trigonal Al2CaMgPd2 (P-3m1, No. 164) by GAM (remark: doubtful: it relaxed to a cell whose proportions differ from the given one's by over 8%) => near-Fermi-level density of states (DOS, window half-width ≈ 0.2 eV) 0.248 states/eV per atom